Simulation summary

crystal & symmetry & case & method & remark & Li–O nearest-neighbour bond length for charge +1 [Å] & Li off-site displacement, q = +1 [Å] & Li–O nearest-neighbour bond length for charge 0 [Å] & Li off-site displacement, q = 0 [Å] & Li–O nearest-neighbour bond length for charge -3 [Å] & Li off-site displacement, q = -3 [Å] \\
\hline
HfZrO4 & Cmmm & Li on Hf's site & DD-RSH-CAM & this charge state isn't settled & 1.85 & 0.66 & 1.86 & 0.57 & 2.18 & 0.07 \\